With DFT (r2SCAN), we obtain for ScPd2Ga in Fm-3m a G of 35.3 GPa, a modulus of elasticity in tension of 97.7 GPa, a Poisson coefficient of 0.39, a D_calc of 8.55 g cm⁻³, an inverse volume compressibility of 142 GPa and an elastic anisotropy index Aᵁ of 1.5.

With DFT (r2SCAN), we obtain for YbCu2 in P63/mmc a G of 34.8 GPa, a modulus of elasticity in tension of 91.9 GPa, a Poisson coefficient of 0.32, a D_calc of 10.2 g cm⁻³, an inverse volume compressibility of 84.9 GPa and an elastic anisotropy index Aᵁ of 0.10.

Calculations on NiSbAs in Pmn2_1, #31 with DFT (r2SCAN) yield a G of 54.0 GPa, a modulus of elasticity in tension of 139 GPa, a Poisson coefficient of 0.29, a D_calc of 7.60 g cm⁻³, an inverse volume compressibility of 108 GPa and an elastic anisotropy index Aᵁ of 1.1.

Calculations on ZrMg6Y in P4/mmm, #123 with DFT (r2SCAN) yield a G of 28.2 GPa, a modulus of elasticity in tension of 70.7 GPa, a Poisson coefficient of 0.25, a D_calc of 2.86 g cm⁻³, an inverse volume compressibility of 48.1 GPa and an elastic anisotropy index Aᵁ of 2.4.